Computed values

self-trapped holes (a peroxide at charge +2) in amorphous InGaZnO4 of low density (5.24 g/cm³), mean over sites at the top of the valence band by HISS (remark: a learned potential made the glass; not checked against measurements, and a related check on crystals missed) => E_c − ε(2+/0) 2.33 eV, ε(2+/0) − E_v 1.06 eV